Simulation summary

r2SCAN+rVV10 gives Ca1 Cs2 F4 (space group #139) a formation energy from the elements of -3.55 eV per atom.
r²SCAN gives O4 Rb3 V1 (space group #62) a formation energy from the elements of -2.35 eV per atom.